DFT results

Calculations on CdPb5S5Se [#156] (-1% uniaxial strain along [0001]) with HISS+SOC yield a computed smallest direct gap of 0.636 eV.

With hybrid DFT (HSE06), we obtain for magnesium nitride (Mg3N2) [#194] (+3% biaxial strain in the (0001) plane, other dimensions held) a computed smallest direct gap of 2.273 eV. In experiments on unstrained Mg3N2 (anti-bixbyite, Ia-3), the band gap is 2.8 eV.